Computed values

decomposition of surface-bound SiH4 to surface-bound SiH3 and H on Ru(10-15) with 5.9 coadsorbed Si atoms per nm², 1.35 nm² surface supercell by optB88-vdW//rev-vdW-DF2 (remark: the same calculation in rev-vdW-DF2 missed its lab check on clean surfaces' barriers; it may split as it lands; no saddle was found on the path) => activation energy along the proposed path, from the adsorbed reactant 0.00 eV
the reaction MoOF4* → MoF4* + O* on Mo(110) precovered with 14.3 Al per nm², 1.12 nm² cell by optB88-vdW//rev-vdW-DF2 (remark: the same calculation in rev-vdW-DF2 missed its lab check on clean surfaces' barriers; an adsorbed state may be short-lived; it may split as it lands; the barrier may be far too high, as the path may not begin at the reactant's lowest pose; the barrier may be far too high, as the top wasn't joined to the reactant; no saddle, as the path falls straight to the products) => activation energy along the proposed path, from the adsorbed reactant 0.38 eV
dissociation of adsorbed O3 to adsorbed O2 and O on Ir(111) with 1.9 preadsorbed acetylacetonate ligands per nm², 1.61 nm² cell, acac: acetylacetonate by RPBE//rev-vdW-DF2 (remark: an adsorbed state may be short-lived; it may split as it lands; no saddle was found on the path) => activation energy along the proposed path, from the adsorbed reactant 0.00 eV
surface reaction Mo(N(CH3)2)4(ads) → Mo(N(CH3)2)3(ads) + N(CH3)2(ads) on Mo5Si3(110) with Si termination by RPBE//rev-vdW-DF2 (remark: the barrier may be far too high, as the top wasn't joined to the reactant; no saddle, as the path falls straight to the products) => activation energy along the proposed path, from the adsorbed reactant 0.44 eV, apparent barrier along the proposed path, referenced to the gas-phase reactant 0.45 eV
reaction Ni(acac)2* → Ni(acac)* + acac* on Ni/Si-terminated NiSi(111) precovered with 3.9 I per nm², 1.54 nm² cell, acac: acetylacetonate by r2SCAN+rVV10//rev-vdW-DF2 (remark: the same calculation in rev-vdW-DF2 missed its lab check on clean surfaces' barriers; no saddle, and the path may rise further; DFT didn't follow the whole path) => activation energy along the proposed path, from the adsorbed reactant 0.35 eV, apparent barrier along the proposed path, referenced to the gas-phase reactant -1.99 eV
conversion of Ti(cyclo[CCHCHCHCHCH])* to Ti* and cyclo[CCHCHCHCHCH]* on Ti5Si3(0001) with both Si and Ti in the terminating layer by rev-vdW-DF2 (remark: this method missed its lab check; the program warned about an electronic state; no saddle, and the path may rise further) => activation energy along the proposed path, from the adsorbed reactant 1.04 eV
loss of one H atom from adsorbed SiHF2 to the Rh(100) surface, leaving SiF2* and H* by optB88-vdW//rev-vdW-DF2 (remark: the same calculation in rev-vdW-DF2 missed its lab check; no saddle was found on the path) => activation energy along the proposed path, from the adsorbed reactant 0.00 eV